crystal & case & method & remark & result \\
\hline
an extra Sn atom in amorphous Ta50N32O18 & relaxed from the largest voids, mean over sites & PBEsol on r2SCAN geometries & the same calculation in r2SCAN missed its lab check; a learned potential made the glass; some hops end in hardly any well; single hops understate the barrier to diffusion & barrier of the easiest single hop 1.79 eV; solution energy at the easiest hop's saddle (against bulk Sn) 3.12 eV \\
an extra Al atom in amorphous W39Si23N38 & relaxed from the largest voids, mean over sites & RPBE on r2SCAN geometries & the same calculation in r2SCAN missed its lab check; a learned potential made the glass; the glass settled further at some sites; single hops understate the barrier to diffusion & barrier of the easiest single hop 1.18 eV; solution energy at the easiest hop's saddle (against bulk Al) 0.59 eV \\
copper interstitial in amorphous Ta$_{50}$Si$_{20}$N$_{30}$ & relaxed from the largest voids, site-averaged & RPBE on r2SCAN geometries & the same calculation in r2SCAN missed its lab check; a learned potential made the glass; single hops understate the barrier to diffusion & barrier of the easiest single hop 0.81 eV; solution energy at the easiest hop's saddle (against bulk Cu) 1.33 eV \\
tin interstitial in amorphous TiN & relaxed from the largest voids, site-averaged & r2SCAN & this method missed its lab check; a learned potential made the glass; the glass settled further at some sites; single hops understate the barrier to diffusion & barrier of the easiest single hop 2.17 eV; solution energy at the easiest hop's saddle (against bulk Sn) 3.59 eV \\
an extra Ti atom in amorphous Ta50Si20N30 & relaxed from the largest voids, mean over sites & PBEsol on r2SCAN geometries & the same calculation in r2SCAN missed its lab check; a learned potential made the glass; other atoms move most in some hops; single hops understate the barrier to diffusion & barrier of the easiest single hop 2.02 eV; solution energy at the easiest hop's saddle (against bulk Ti) 0.82 eV \\
iridium interstitial in amorphous Hf$_{41}$Si$_{11}$N$_{48}$ & relaxed from the largest voids, site-averaged & RPBE on r2SCAN geometries & the same calculation in r2SCAN missed its lab check; a learned potential made the glass; single hops understate the barrier to diffusion & barrier of the easiest single hop 1.79 eV; solution energy at the easiest hop's saddle (against bulk Ir) 1.31 eV \\
copper interstitial in amorphous Ru$_{80}$P$_{20}$ & relaxed from the largest voids, site-averaged & r2SCAN & this method missed its lab check; a learned potential made the glass; other atoms move most in some hops; single hops understate the barrier to diffusion & barrier of the easiest single hop 1.04 eV \\
an extra Pd atom in amorphous Ta36Si14N50 & relaxed from the largest voids, mean over sites & r2SCAN & this method missed its lab check; a learned potential made the glass; the glass settled further at some sites; single hops understate the barrier to diffusion & barrier of the easiest single hop 1.26 eV; solution energy at the easiest hop's saddle (against bulk Pd) 1.73 eV \\
an extra Al atom in amorphous Zr61Ni39 & relaxed from the largest voids, mean over sites & r2SCAN & this method missed its lab check; a learned potential made the glass; other atoms move most in some hops; single hops understate the barrier to diffusion & barrier of the easiest single hop 0.88 eV \\
aluminum interstitial in amorphous Hf$_{41}$Si$_{11}$N$_{48}$ & relaxed from the largest voids, site-averaged & r2SCAN & this method missed its lab check; a learned potential made the glass; single hops understate the barrier to diffusion & barrier of the easiest single hop 1.18 eV; solution energy at the easiest hop's saddle (against bulk Al) 1.77 eV \\
iridium interstitial in amorphous Ir$_{45}$Ta$_{55}$ & relaxed from the largest voids, site-averaged & RPBE on r2SCAN geometries & the same calculation in r2SCAN missed its lab check; a learned potential made the glass; single hops understate the barrier to diffusion & barrier of the easiest single hop 1.49 eV \\
magnesium interstitial in amorphous TiSi & relaxed from the largest voids, site-averaged & r2SCAN & this method missed its lab check; a learned potential made the glass; single hops understate the barrier to diffusion & barrier of the easiest single hop 1.16 eV; solution energy at the easiest hop's saddle (against bulk Mg) 2.25 eV \\
an extra Be atom in amorphous W2N & relaxed from the largest voids, mean over sites & RPBE on r2SCAN geometries & the same calculation in r2SCAN missed its lab check; a learned potential made the glass; the glass settled further at some sites; single hops understate the barrier to diffusion & barrier of the easiest single hop 0.78 eV; solution energy at the easiest hop's saddle (against bulk Be) 0.48 eV \\
copper interstitial in amorphous W$_{39}$Si$_{23}$N$_{38}$ & relaxed from the largest voids, site-averaged & RPBE on r2SCAN geometries & the same calculation in r2SCAN missed its lab check; a learned potential made the glass; single hops understate the barrier to diffusion & barrier of the easiest single hop 0.83 eV; solution energy at the easiest hop's saddle (against bulk Cu) 1.25 eV \\
sodium interstitial in amorphous W$_{4}$N & relaxed from the largest voids, site-averaged & r2SCAN & this method missed its lab check; a learned potential made the glass; the glass settled further at some sites; single hops understate the barrier to diffusion & barrier of the easiest single hop 2.43 eV; solution energy at the easiest hop's saddle (against bulk Na) 5.06 eV \\
hafnium interstitial in amorphous Ta$_{2}$N & relaxed from the largest voids, site-averaged & r2SCAN & this method missed its lab check; a learned potential made the glass; other atoms move most in some hops; the glass settled further at some sites; single hops understate the barrier to diffusion & barrier of the easiest single hop 2.46 eV; solution energy at the easiest hop's saddle (against bulk Hf) 1.85 eV \\
iridium interstitial in amorphous Ru$_{46}$W$_{28}$N$_{26}$ & relaxed from the largest voids, site-averaged & RPBE on r2SCAN geometries & the same calculation in r2SCAN missed its lab check; a learned potential made the glass; some hops don't start from their lowest state; single hops understate the barrier to diffusion & barrier of the easiest single hop 1.14 eV; solution energy at the easiest hop's saddle (against bulk Ir) 2.20 eV \\
platinum interstitial in amorphous Ta$_{36}$Si$_{14}$N$_{50}$ & relaxed from the largest voids, site-averaged & RPBE on r2SCAN geometries & the same calculation in r2SCAN missed its lab check; a learned potential made the glass; the glass settled further at some sites; single hops understate the barrier to diffusion & barrier of the easiest single hop 1.03 eV; solution energy at the easiest hop's saddle (against bulk Pt) 1.38 eV \\
rhodium interstitial in amorphous Pd$_{80}$Si$_{20}$ & relaxed from the largest voids, site-averaged & PBEsol on r2SCAN geometries & the same calculation in r2SCAN missed its lab check; a learned potential made the glass; single hops understate the barrier to diffusion & barrier of the easiest single hop 0.97 eV \\
silicon interstitial in amorphous Ta$_{2}$N & relaxed from the largest voids, site-averaged & RPBE on r2SCAN geometries & the same calculation in r2SCAN missed its lab check; a learned potential made the glass; the glass settled further at some sites; single hops understate the barrier to diffusion & barrier of the easiest single hop 1.96 eV; solution energy at the easiest hop's saddle (against bulk Si) 1.60 eV \\
lithium interstitial in amorphous TaN & relaxed from the largest voids, site-averaged & RPBE on r2SCAN geometries & the same calculation in r2SCAN missed its lab check; a learned potential made the glass; the glass settled further at some sites; single hops understate the barrier to diffusion & barrier of the easiest single hop 1.38 eV; solution energy at the easiest hop's saddle (against bulk Li) 0.81 eV \\
copper interstitial in amorphous W$_{36}$Si$_{14}$N$_{50}$ & relaxed from the largest voids, site-averaged & PBEsol on r2SCAN geometries & the same calculation in r2SCAN missed its lab check; a learned potential made the glass; the glass settled further at some sites; single hops understate the barrier to diffusion & barrier of the easiest single hop 0.79 eV; solution energy at the easiest hop's saddle (against bulk Cu) 1.15 eV \\
molybdenum interstitial in amorphous Ta$_{2}$N & relaxed from the largest voids, site-averaged & r2SCAN & this method missed its lab check; a learned potential made the glass; other atoms move most in some hops; some hops don't start from their lowest state; single hops understate the barrier to diffusion & barrier of the easiest single hop 1.58 eV; solution energy at the easiest hop's saddle (against bulk Mo) 2.16 eV \\
hafnium interstitial in amorphous TiN & relaxed from the largest voids, site-averaged & RPBE on r2SCAN geometries & the same calculation in r2SCAN missed its lab check; a learned potential made the glass; the glass settled further at some sites; single hops understate the barrier to diffusion & barrier of the easiest single hop 1.69 eV; solution energy at the easiest hop's saddle (against bulk Hf) 1.14 eV \\